When Sc6Al2NO [Fm-3m] is calculated with TM, the formation energy is -1.32 eV per atom.
When LaPtGe [P63/mmc] is calculated with DFT (PBEsol), the formation energy is -1.06 eV per atom.